1. B6Lu2Os (Pbam): r2SCAN meta-GGA principal component of the electric field gradient at the osmium site 6.49 ×10²¹ V/m², Os quadrupolar asymmetry parameter η_Q 0.80, Os quadrupolar coupling magnitude 135 MHz, highest ν_NQR(Os) 74.4 MHz
2. AuCaGa (Imm2): r2SCAN meta-GGA principal component of the electric field gradient at the gold site 29.1 ×10²¹ V/m², Au quadrupolar asymmetry parameter η_Q 0.23, Au quadrupolar coupling magnitude 384 MHz, highest ν_NQR(Au) 194 MHz